| Formula | Symmetry | Case | Functional | Substitution energy [eV] |
|---|---|---|---|---|
| ordered Hg$_{0.25}$Zn$_{0.75}$Te | #31 | Ga substituting for Hg ($\mathrm{Ga_{Hg}}$), 1 out of 4 | PET-OMAD-S (machine-learned potential) | 0.0 |
| Sr2Rh3Sn | R-3m | Pb substituting for Sn, 1 in 4 | hybrid DFT (HSE06) | 0.9 |